Simulation summary

Q: What does ωB97X-V give for the exit-channel complex of the gas-phase WH(O)Cl3 + AlH3 → WH2(O)Cl2 + AlH2Cl ligand exchange (calculated as a singlet)?
A: The W-Cl distance (bond that the reaction breaks) is 2.60 Å, the W-Cl Mayer bond order (bond that the reaction breaks) is 0.48, the Al-H distance (bond that the reaction breaks) is 3.53 Å, the Al-H Mayer bond order (bond that the reaction breaks) is 0.00, the W-H distance (bond that the reaction forms) is 1.67 Å and the W-H Mayer bond order (bond that the reaction forms) is 0.91.

Q: What does ωB97X-D3(BJ) give for the transition state of the gas-phase protolysis WOCl4 + CH3C(O)OH → WO(CH3C(O)O)Cl3 + HCl (singlet path)?
A: The W-Cl distance (breaking bond) is 3.94 Å, the W-Cl Mayer bond order (breaking bond) is 0.08, the H-O distance (breaking bond) is 1.91 Å, the H-O Mayer bond order (breaking bond) is 0.00, the W-O distance (forming bond) is 1.95 Å and the W-O Mayer bond order (forming bond) is 0.96.